DFT results

Q: What does r2SCAN with semicore states give for a Zn atom (bonded to 4 O at 1.93 to 2.04 Å) in amorphous indium gallium zinc oxide with an atomic ratio of In:Ga:Zn = 1:1:2 (pristine, quenched model 6) (remark: such values missed their lab check; a learned potential made the glass)?
A: The nuclear quadrupole coupling constant C_Q of ⁶⁷Zn is 13.7 MHz.

Task: estimate the r2SCAN result for a Zn atom (bonded to 4 O; 3.90 Å from the defect) at an O vacancy holding two H (charge 0; as two H on metals; the missing O was bonded to 2 Ga and 1 Zn; nearest metals Zn at 1.9 Å, Ga at 1.9 Å, Ga at 2.1 Å, Ga at 3.0 Å and Ga at 3.1 Å) in amorphous indium gallium zinc oxide with an atomic ratio of In:Ga:Zn = 1:1:4 (remark: such values missed their lab check; a learned potential made the glass; includes a lasting rearrangement of the glass; the sign means little, as η is near 1).
Answer: nuclear quadrupole coupling constant C_Q of ⁶⁷Zn -9.7 MHz and electric-field-gradient (EFG) asymmetry η 0.90